Computed values

formula	method	remark	bond dissociation energy at 0 K [eV]
gas-phase dissociation Mo(tBu)F5 → Mo(tBu)F4 + F	PBE0-D3(BJ)//ωB97X-D3(BJ)	not checked against measurements	3.23
dissociation of gaseous ZrCl(OH)₂ into ZrCl(OH) and OH	ωB97M-V//ωB97X-D3(BJ)	not checked against measurements; a ground state's spin is unsure	5.72